AM05 run on Au1 In3 Ni2 Y3 (P-62m), (10-10) surface, 13.0 Å film (remark: doubtful) finished: density of states within about 0.2 eV of the Fermi level = 0.757 states/eV per atom
PBEsol run on Ti3Zn2O (P4132), (001) surface, 8.4 Å film finished: density of states within about 0.2 eV of the Fermi level = 0.881 states/eV per atom
PBEsol run on Au1 Co2 Zr2 (P4/mbm) finished: density of states within about 0.2 eV of the Fermi level = 0.956 states/eV per atom
MS-B86bl run on Au1 Ba1 Pd2 (R-3m), (10-10) surface, 6.7 Å film finished: density of states within about 0.2 eV of the Fermi level = 0.409 states/eV per atom
HSE03 run on Ag1 C2 F6 O6 S2 (P-1), two-dimensional structure, 1 layer finished: density of states within about 0.2 eV of the Fermi level = 0.105 states/eV per atom
SCAN+rVV10 run on Hf1 O1 Ti2 (Cmmm), (100) surface, 6.9 Å film finished: density of states within about 0.2 eV of the Fermi level = 1.042 states/eV per atom
LDA run on Hf2 Nb1 Te6 (C2/m), two-dimensional structure, 1 layer finished: density of states within about 0.2 eV of the Fermi level = 0.517 states/eV per atom
rMS-RPBEl run on Mg2Pt (I4/mcm), (101) surface, 10.5 Å film (remark: doubtful) finished: density of states within about 0.2 eV of the Fermi level = 0.396 states/eV per atom
PBEsol run on Fe2Pt3Ni (P4/mmm) finished: density of states within about 0.2 eV of the Fermi level = 1.062 states/eV per atom, spin polarisation near the Fermi level = -25.84 %, largest spin moment on one atom = 2.888 μB
HSE06 run on Ta2Rh2In, (001) film, about 8 Å thick (on the ordered crystal's own axes) finished: density of states within about 0.2 eV of the Fermi level = 0.847 states/eV per atom
rev-vdW-DF2 run on Ga1 La1 Pd2 (R-3m) finished: density of states within about 0.2 eV of the Fermi level = 0.518 states/eV per atom, mean Fermi velocity = 5.457 10⁵ m/s
HSE06 run on Al1 Cu1 Fe1 Ti1 (F-43m) finished: density of states within about 0.2 eV of the Fermi level = 0.566 states/eV per atom, mean Fermi velocity = 4.286 10⁵ m/s
PBEsol run on Mn6 Mo1 Ti5, (001) thin film, about 12 Å thick ({110} on the underlying cubic axes), with Hf for the outermost Ti finished: density of states within about 0.2 eV of the Fermi level = 0.944 states/eV per atom, spin polarisation near the Fermi level = -31.83 %, largest spin moment on one atom = 1.610 μB
LDA run on Re1 S4 W1 (Cm), two-dimensional structure, 1 layer finished: density of states within about 0.2 eV of the Fermi level = 0.540 states/eV per atom
HSE06 run on Pd5 Zn1 (P-62m), (10-10) surface, 4.1 Å film finished: density of states within about 0.2 eV of the Fermi level = 0.903 states/eV per atom
r2SCAN run on Bi1 In1 Sn1 (P3m1), (11-20) surface, 3.4 Å film (remark: doubtful) finished: density of states within about 0.2 eV of the Fermi level = 0.486 states/eV per atom
TASK run on Ag2 Au3 Sn2 (C2/m) finished: density of states within about 0.2 eV of the Fermi level = 0.298 states/eV per atom
PBEsol run on Al5 Co2 Cu1 Ru2 (P4/mmm), (110) surface, 8.4 Å film finished: density of states within about 0.2 eV of the Fermi level = 0.730 states/eV per atom
HSE06 run on Bi1 Ni1 Sn1 (R-3m), (11-20) surface, 8.5 Å film (remark: doubtful) finished: density of states within about 0.2 eV of the Fermi level = 0.329 states/eV per atom
r2SCAN run on Ca1 La2 Zn1 (Immm), (001) surface, 6.1 Å film (remark: doubtful) finished: density of states within about 0.2 eV of the Fermi level = 1.547 states/eV per atom
r2SCAN run on Ag1 In1 Sr1 (P-62m) finished: density of states within about 0.2 eV of the Fermi level = 0.579 states/eV per atom
PBEsol run on Ir6Al2B (Fm-3m) finished: density of states within about 0.2 eV of the Fermi level = 0.580 states/eV per atom, shear modulus (Hill average) = 136.4 GPa, Young's modulus (Hill average) = 354.3 GPa, elastic constant C11 = 460.4 GPa, elastic constant C12 = 210.2 GPa, elastic constant C44 = 144.5 GPa
HSE06 run on Ti2Nb2C3 (C2/m), (001) surface, 10.5 Å film finished: density of states within about 0.2 eV of the Fermi level = 0.450 states/eV per atom
r2SCAN run on SrMgPd2Ga (I-4m2) finished: density of states within about 0.2 eV of the Fermi level = 0.441 states/eV per atom
r2SCAN run on Al2 Co1 Cu1 (Fm-3m) finished: density of states within about 0.2 eV of the Fermi level = 0.517 states/eV per atom, mean Fermi velocity = 5.471 10⁵ m/s
PBEsol run on ordered Ta3W0.5Mo0.5 (I4/mmm), (100) surface, 4.6 Å film (remark: doubtful) finished: density of states within about 0.2 eV of the Fermi level = 1.487 states/eV per atom
optB88-vdW run on Cu5 Ru1 (C2/m), (100) surface, 3.8 Å film finished: density of states within about 0.2 eV of the Fermi level = 0.849 states/eV per atom
r2SCAN run on Al1 Ta1 Ti1 W1 (F-43m) (remark: doubtful) finished: density of states within about 0.2 eV of the Fermi level = 0.307 states/eV per atom
HSE06 run on C2 N2 Ti5 V3 (Cm), (010) surface, 3.4 Å film finished: density of states within about 0.2 eV of the Fermi level = 0.626 states/eV per atom
PBEsol run on Ge2 Nb1 Si4 W2 (I4mm), (110) surface, 9.2 Å film finished: density of states within about 0.2 eV of the Fermi level = 0.604 states/eV per atom
HSE12s run on Al4 Co2 Ir1 (R-3m), (0001) surface, 12.9 Å film finished: density of states within about 0.2 eV of the Fermi level = 0.562 states/eV per atom
r2SCAN+D3(BJ) run on corundum-type V2O3 (R-3c), (11-20) surface, 7.2 Å film finished: density of states within about 0.2 eV of the Fermi level = 0.415 states/eV per atom, spin polarisation near the Fermi level = 100 %, largest spin moment on one atom = 1.794 μB